compound	space group	system	theory	remark	eigenvalue of A(³¹P) closest to zero [MHz]	intermediate-magnitude principal value of the ³¹P hyperfine tensor [MHz]	strongest principal phosphorus-31 hyperfine coupling [MHz]
cubic indium phosphide	F$\bar{4}$3m	In antisite on the P site, charge +2, spin 1, about C3v symmetry, nucleus: P with 4 In at 2.54 to 2.55 Å, 8.39 Å from the atom with the most spin, mean of 6 alike	hybrid DFT (HSE06)	the ground state is unsure; the isotropic part lacks core polarization	6.95	7.04	14.2